Calculated properties

r2SCAN predicts that triclinic Mo4W5Ir3Pt3Al9 (P1) has an energy of mixing from Mo3IrPtAl3 and W3IrPtAl3 in the P3 structure of -0.301 meV/atom.